DFT-r2SCAN predicts that Mg3ZnO4 (Pmmm) has an electron density of states mass of 0.34 m_e, an effective density of conduction states at 300 K of 4.9e+18 per cm³, a distance to the next conduction band of 4.42 eV, a hole mass of 1.7 m_e, a hole density of states mass of 3.1 m_e and an effective density of valence states at 300 K of 1.3e+20 per cm³.
r2SCAN+U+rVV10 predicts that KLi2TiCl6 (P-1) has an electron density of states mass of 5.3 m_e, an effective density of conduction states at 300 K of 3.1e+20 per cm³, a distance to the next conduction band of its spin of 0.05 eV, a distance to the conduction bottom of the other spin of 0.64 eV, a hole mass of 10 m_e and a hole density of states mass of 5.9 m_e.
DFT-r2SCAN predicts that Li8PoO6 (R-3) has an electron density of states mass of 2.3 m_e, an effective density of conduction states at 300 K of 8.6e+19 per cm³, a distance to the next conduction band of 0.49 eV, a hole mass of 6.5 m_e, a hole density of states mass of 13 m_e and an effective density of valence states at 300 K of 1.2e+21 per cm³.
r2SCAN+rVV10 gives Rb2CaPaSe4 (P2/m) an electron density of states mass of 7.3 m_e, an effective density of conduction states at 300 K of 4.9e+20 per cm³, a distance to the next conduction band of its spin of 0.10 eV, a hole density of states mass of 24 m_e, an effective density of valence states at 300 K of 2.9e+21 per cm³ and a distance to the next valence band of its spin of 1.52 eV.
DFT-r2SCAN predicts that Li2Ge4O9 (Pca21) has an electron density of states mass of 0.43 m_e, an effective density of conduction states at 300 K of 7e+18 per cm³, a distance to the next conduction band of 0.57 eV, a hole mass of 3.3 m_e, a hole density of states mass of 3.8 m_e and an effective density of valence states at 300 K of 1.9e+20 per cm³.
DFT-r2SCAN gives BaGeSi3O9 (P-6c2) an electron density of states mass of 0.55 m_e, an effective density of conduction states at 300 K of 1e+19 per cm³, a distance to the next conduction band of 1.28 eV, a hole mass of 2.9 m_e, a hole density of states mass of 6.9 m_e and an effective density of valence states at 300 K of 4.5e+20 per cm³.
r2SCAN+rVV10 gives Ag2SnCl6 (R-3) an electron density of states mass of 0.65 m_e, an effective density of conduction states at 300 K of 1.3e+19 per cm³, a distance to the next conduction band of 1.95 eV, a hole mass of 9.7 m_e, a hole density of states mass of 18 m_e and an effective density of valence states at 300 K of 1.9e+21 per cm³.
DFT-r2SCAN predicts that K2LiSnF6 (R-3m) has an electron density of states mass of 1.5 m_e, an effective density of conduction states at 300 K of 4.4e+19 per cm³, a distance to the next conduction band of 1.86 eV, a hole mass of 20 m_e, a hole density of states mass of 18 m_e and an effective density of valence states at 300 K of 1.9e+21 per cm³.
r2SCAN+U predicts that Mn3ClF5 (Cmmm) has an electron density of states mass of 0.32 m_e, an effective density of conduction states at 300 K of 4.6e+18 per cm³, a distance to the next conduction band of its spin of 0.95 eV, a distance to the conduction bottom of the other spin of 0.09 eV, a hole mass of 2.1 m_e and a hole density of states mass of 4.5 m_e.
r2SCAN+rVV10 gives Lu2MnSe4 spinel an electron density of states mass of 0.46 m_e, an effective density of conduction states at 300 K of 7.7e+18 per cm³, a distance to the next conduction band of its spin of 0.30 eV, a hole mass of 0.88 m_e, a hole density of states mass of 1.3 m_e and an effective density of valence states at 300 K of 3.8e+19 per cm³.
DFT-r2SCAN predicts that NaTl2SbO6 (R3) has an electron density of states mass of 0.24 m_e, an effective density of conduction states at 300 K of 3e+18 per cm³, a distance to the next conduction band of 3.13 eV, a hole mass of 5.6 m_e, a hole density of states mass of 13 m_e and an effective density of valence states at 300 K of 1.2e+21 per cm³.
DFT-r2SCAN gives Mn2HfS4 (P4122) an electron density of states mass of 0.24 m_e, an effective density of conduction states at 300 K of 2.9e+18 per cm³, a distance to the next conduction band of its spin of 0.52 eV, a distance to the conduction bottom of the other spin of 0.52 eV, a hole mass of 1.1 m_e and a hole density of states mass of 0.73 m_e.